Simulation summary

AuIn₂Ti in #123, -1.2% uniaxial strain along [001] | HSE12s+SOC | average volume per atom 18.9 Å³/atom
SnGeO4 in Pmmm, +3% uniaxial strain along [100] | rigid-ion Morse (force field) | average volume per atom 10.8 Å³/atom
Ag₂SiTe₄Zn in #82 | HSE06 | average volume per atom 30.1 Å³/atom
PbSn2Se2Te in P3m1 | PET-OMAD-S (machine-learned potential) | average volume per atom 28.5 Å³/atom
PtAu3 in P4/mmm | EAM (force field) | average volume per atom 16.5 Å³/atom
Co₂GeSi₂W in #99 | HISS | average volume per atom 11.7 Å³/atom
Ge₃RuSr in #107 | AM05 | average volume per atom 19.9 Å³/atom
Ni₅Ta in #65 | PBEsol | average volume per atom 11.4 Å³/atom
Ge₂O₆Zr in #162 | r2SCAN+D3(BJ) | average volume per atom 10.4 Å³/atom
BiLaO₆Ti in #149 | HSE06 | average volume per atom 14.2 Å³/atom
HfNi₆Ta in #187 | AM05 | average volume per atom 12.1 Å³/atom
BIn₃N₂P₂ in #115, +0.75% biaxial strain in the (001) plane | r2SCAN | average volume per atom 16.9 Å³/atom
AuLiPd₆Pt₄ in #139 | r2SCAN+rVV10 | average volume per atom 14.8 Å³/atom
CrAl3 in I4/mmm | r2SCAN+rVV10 (remark: not the ground state) | average volume per atom 14.5 Å³/atom
AlTi in #187 | LAK | average volume per atom 17.0 Å³/atom
Fe2RuZn3 in P4/mmm | SevenNet-l3i5 (machine-learned potential) (remark: doubtful: it relaxed to a cell whose proportions differ from the given one's by over 8%) | average volume per atom 13.2 Å³/atom
GeSnV₂Zr₂ in #74 | r2SCAN | average volume per atom 18.3 Å³/atom
C₄MoSi₂V in #156 | HSE06 | average volume per atom 11.0 Å³/atom
Ir₃PtSc₄ in #139 | r2SCAN | average volume per atom 16.8 Å³/atom
CdHg3ZnSe5 in Imm2, at 4 GPa | PET-OMAD-S (machine-learned potential) | average volume per atom 25.5 Å³/atom
AlGaNi in #216 | PBEsol | average volume per atom 14.7 Å³/atom
ordered Cd₀.₂₅Zn₀.₇₅Se in #160 | Stillinger-Weber (force field) | average volume per atom 23.9 Å³/atom
HfNi6Al in P-6m2 | r2SCAN | average volume per atom 11.8 Å³/atom
Ta2TiSi2C5 in P3m1, -4.5% biaxial strain in the (11-20) plane | PET-OMAD-S (machine-learned potential) | average volume per atom 11.7 Å³/atom